Calculated properties

Task: estimate the HSE06 hybrid DFT result for B2 CoGa.
Answer: near-Fermi-level density of states (DOS, window half-width ≈ 0.2 eV) 0.270 states/eV per atom and mean Fermi velocity ⟨vF⟩ 3.713 10⁵ m/s

Q: What does DFT (PBEsol) give for orthorhombic Sc₂GaSb [Cmcm, no. 63] ([001] axis strained uniaxially by -3.6%)?
A: The near-Fermi-level density of states (DOS, window half-width ≈ 0.2 eV) is 0.534 states/eV per atom, the strain-induced change in total energy is 7.217 meV per atom and the longitudinal stress in uniaxial tension (+) or compression (−) is -2.818 GPa.

Q: What does r2SCAN+SOC give for tetragonal Cu₃Ag [I4/mmm, no. 139] (keeping the Cu₃In lattice)?
A: The near-Fermi-level density of states (DOS, window half-width ≈ 0.2 eV) is 0.311 states/eV per atom.

Task: estimate the r2SCAN+D3(BJ) result for tetragonal CuCdGe₂As₄ [I4̄, no. 82] ((001)-plane biaxial strain: +2.4%) (remark: doubtful: the average over energy may be far from the value at the Fermi level itself, and can even change the other way).
Answer: near-Fermi-level density of states (DOS, window half-width ≈ 0.2 eV) 0.475 states/eV per atom

Q: What does HSEsol give for tetragonal Lu₂SbO₂ [I4/mmm, no. 139]?
A: The near-Fermi-level density of states (DOS, window half-width ≈ 0.2 eV) is 0.099 states/eV per atom.

Task: estimate the HSE03 result for tetragonal ordered Hf₀.₅Ti₂.₅Si₂ [P4/m, no. 83].
Answer: near-Fermi-level density of states (DOS, window half-width ≈ 0.2 eV) 0.600 states/eV per atom

Q: What does r2SCAN meta-GGA give for hexagonal MnMoP₂ [P6₃/mmc, no. 194]?
A: The near-Fermi-level density of states (DOS, window half-width ≈ 0.2 eV) is 0.450 states/eV per atom, the isotropic shear modulus μ (Hill approximation) is 111.4 GPa, the E_Hill is 267.9 GPa, the stiffness matrix element C11 is 247.1 GPa, the stiffness matrix element C12 is 57.84 GPa and the stiffness matrix element C13 is 119.2 GPa.

Q: What does HSE06 hybrid DFT give for orthorhombic TaMo₂Pt₂Al₄ [C222, no. 21] (at 4 GPa)?
A: The near-Fermi-level density of states (DOS, window half-width ≈ 0.2 eV) is 0.520 states/eV per atom.

Q: What does DFT (PBEsol) give for Ti2Nb2MoNi [P4mm] (-3% biaxial strain in the (110) plane)?
A: The near-Fermi-level density of states (DOS, window half-width ≈ 0.2 eV) is 1.060 states/eV per atom, the strain-induced change in total energy is 16.52 meV per atom and the average in-plane stress (tensile positive) is -6.361 GPa.

Q: What does r2SCAN meta-GGA give for orthorhombic GeSiC₃ [Imm2, no. 44] (at 5 GPa)?
A: The near-Fermi-level density of states (DOS, window half-width ≈ 0.2 eV) is 0.065 states/eV per atom.

Task: estimate the AM05 result for tetragonal TiCo₄Al₃ [I4/mmm, no. 139].
Answer: near-Fermi-level density of states (DOS, window half-width ≈ 0.2 eV) 0.716 states/eV per atom, spin polarization P close to the Fermi level 29.87 % and largest single-site spin moment (m_max) 0.211 Bohr magnetons

Task: estimate the HSE06 hybrid DFT result for tetragonal NbZn₂Tl [P4/mmm, no. 123].
Answer: near-Fermi-level density of states (DOS, window half-width ≈ 0.2 eV) 0.185 states/eV per atom and mean Fermi velocity ⟨vF⟩ 8.818 10⁵ m/s

Task: estimate the DFT (PBEsol) result for trigonal Ru₄RhNi [P3m1, no. 156] (at 5 GPa).
Answer: near-Fermi-level density of states (DOS, window half-width ≈ 0.2 eV) 0.998 states/eV per atom

Q: What does DFT-LDA give for trigonal NiCu₃InBi [P3m1, no. 156]?
A: The near-Fermi-level density of states (DOS, window half-width ≈ 0.2 eV) is 0.425 states/eV per atom.

Task: estimate the vdW-DF-cx result for tetragonal NbIr₂Co [P4/mmm, no. 123].
Answer: near-Fermi-level density of states (DOS, window half-width ≈ 0.2 eV) 0.533 states/eV per atom and mean Fermi velocity ⟨vF⟩ 4.826 10⁵ m/s

Q: What does r2SCAN meta-GGA give for tetragonal Nb₇Cu [I4/mmm, no. 139] (shear strain of +3.6% between the [001] and [100] directions)?
A: The near-Fermi-level density of states (DOS, window half-width ≈ 0.2 eV) is 1.004 states/eV per atom, the strain-induced change in total energy is 2.923 meV per atom and the τ_shear is 1.437 GPa.

Task: estimate the DFT (PBEsol) result for rhombohedral Ti₂S₃ (titanium(III) sulfide) [R3̄c, no. 167].
Answer: near-Fermi-level density of states (DOS, window half-width ≈ 0.2 eV) 0.730 states/eV per atom

Task: estimate the DFT (PBEsol) result for tetragonal Ta₂Al [I4/mmm, no. 139].
Answer: near-Fermi-level density of states (DOS, window half-width ≈ 0.2 eV) 0.972 states/eV per atom, mean Fermi velocity ⟨vF⟩ 3.003 10⁵ m/s, isotropic shear modulus μ (Hill approximation) 52.85 GPa, E_Hill 143.9 GPa, stiffness matrix element C11 213.3 GPa and stiffness matrix element C12 194.7 GPa

Q: What does mBEEF give for tetragonal YTeSe₂O [P4/nmm, no. 129]?
A: The near-Fermi-level density of states (DOS, window half-width ≈ 0.2 eV) is 0.138 states/eV per atom.

Task: estimate the r2SCAN meta-GGA result for orthorhombic BaAg₂MnTe₄ [I222, no. 23].
Answer: near-Fermi-level density of states (DOS, window half-width ≈ 0.2 eV) 0.492 states/eV per atom, spin polarization P close to the Fermi level 39.33 % and largest single-site spin moment (m_max) 4.135 Bohr magnetons

Task: estimate the DFT (PBEsol) result for cubic WPd₇ [Fm3̄m, no. 225].
Answer: near-Fermi-level density of states (DOS, window half-width ≈ 0.2 eV) 1.010 states/eV per atom

Task: estimate the DFT-LDA result for Mg3Rh4Ga [P4/mmm] (remark: doubtful).
Answer: near-Fermi-level density of states (DOS, window half-width ≈ 0.2 eV) 0.468 states/eV per atom

Q: What does rMS-RPBEl give for tetragonal TaSbRh₆ [P4/mmm, no. 123] ([110] axis strained uniaxially by -3.6%)?
A: The near-Fermi-level density of states (DOS, window half-width ≈ 0.2 eV) is 0.556 states/eV per atom.

Task: estimate the TPSS result for Nb [Fd-3m].
Answer: near-Fermi-level density of states (DOS, window half-width ≈ 0.2 eV) 1.012 states/eV per atom and energy relative to the body-centred cubic (bcc) structure 179.2 meV per atom

Task: estimate the r2SCAN+rVV10 result for tetragonal Pd₅ZnBi [P4/mmm, no. 123].
Answer: near-Fermi-level density of states (DOS, window half-width ≈ 0.2 eV) 0.511 states/eV per atom

Task: estimate the DFT (PBEsol) result for tetragonal Ca₂MgAg₄Al₃ [P4̄m2, no. 115].
Answer: near-Fermi-level density of states (DOS, window half-width ≈ 0.2 eV) 0.461 states/eV per atom

Q: What does AM05 give for cubic Ca₆Sc₂O [Fm3̄m, no. 225]?
A: The near-Fermi-level density of states (DOS, window half-width ≈ 0.2 eV) is 1.869 states/eV per atom.

Q: What does DFT-LDA give for rhombohedral Ta₂W₃Ti₂ [R3̄m, no. 166]?
A: The near-Fermi-level density of states (DOS, window half-width ≈ 0.2 eV) is 1.216 states/eV per atom.

Q: What does HISS give for tetragonal Au₈Ag [I4/mmm, no. 139] ([110] axis strained uniaxially by -0.5%)?
A: The near-Fermi-level density of states (DOS, window half-width ≈ 0.2 eV) is 0.220 states/eV per atom.

Q: What does r2SCAN meta-GGA give for Mn3Ge [Pm-3m] (-1.5% uniaxial strain along [001])?
A: The near-Fermi-level density of states (DOS, window half-width ≈ 0.2 eV) is 0.630 states/eV per atom, the mean Fermi velocity ⟨vF⟩ is 2.558 10⁵ m/s, the spin polarization P close to the Fermi level is -33.22 % and the largest single-site spin moment (m_max) is 3.070 Bohr magnetons.
In experiments on unstrained Mn3Ge (hexagonal, P63/mmc), the ordered moment is 2 μB (for Mn, neutron diffraction).

Task: estimate the PBEsol+SOC result for cubic VSi [P2₁3, no. 198].
Answer: near-Fermi-level density of states (DOS, window half-width ≈ 0.2 eV) 0.501 states/eV per atom

Q: What does vdW-DF-cx give for rhombohedral Ti₃SbTe₆ [R3̄, no. 148] (keeping the Ti₃VTe₆ lattice)?
A: The near-Fermi-level density of states (DOS, window half-width ≈ 0.2 eV) is 0.739 states/eV per atom.